Calculated properties

compound, case, theory, remark, result
bare Ru(0001), "(cyclopentadienyl)tris(dimethylamido)hafnium adsorbed on a full inhibitor layer of butyl(dimethylamino)dimethylsilane (bound by SiMe2(nBu)(NMe2) → SiC8H20N* + ½ H2; 1.9 per nm²), less one molecule per cell,, 1.57 nm² cell", transition-state theory on r²SCAN+rVV10, not checked against measurements; with estimated vibrations, "activation energy for molecular desorption from the Arrhenius equation at 250 °C 2.07 eV; lg(A/s⁻¹) for desorption of the undissociated molecule, T = 250 °C 23.9; decadic logarithm of the molecular desorption rate constant in s⁻¹ at 150 °C -0.8; decadic logarithm of the molecular desorption rate constant in s⁻¹ at 250 °C 4.0; decadic logarithm of the molecular desorption rate constant in s⁻¹ at 350 °C 7.1"
OH-terminated amorphous HfO₂ (6.7 OH nm⁻²), "trimethylindium adsorbed on a full inhibitor layer of (dimethylamino)trimethylsilane (bound by SiMe3(NMe2) + H* → SiC3H9* + C2H7N; 2.5 per nm²), less one molecule per cell,, 1.19 nm² periodic slab model", transition-state theory on ωB97M-V//r²SCAN+rVV10, not checked against measurements; one patch of a glass that a learned potential made; with estimated vibrations, activation energy for molecular desorption from the Arrhenius equation at 250 °C 1.30 eV; decadic logarithm of the molecular desorption rate constant in s⁻¹ at 150 °C 4.4; decadic logarithm of the molecular desorption rate constant in s⁻¹ at 250 °C 7.4; decadic logarithm of the molecular desorption rate constant in s⁻¹ at 350 °C 9.4